Task: estimate the r2SCAN+U result for monoclinic NiGe2O5 (space group Cm, #8).
Answer: formation energy -1.7 eV/atom

Task: estimate the DFT (r2SCAN) result for the (103) surface of BaCu2O2 (space group I41/amd).
Answer: surface energy 0.7 J/m2